Calculated properties

- α-cristobalite SiO₂(101) with 4.9 Q³ silanols per nm², reaction O-H* + MoCl5 → O-MoCl4* + HCl, 1.63 nm² cell, gas at 10 Pa: transition-state theory on HSE06-D3(BJ)//r²SCAN+rVV10 (remark: r2SCAN+rVV10 missed its lab check on sticking probabilities; a higher saddle may lie on the way; includes a surface proton's move) Arrhenius activation energy of the reaction from the adsorbed state at 250 °C 0.02 eV, log10(k/s⁻¹) from the adsorbed state at 250 °C 12.4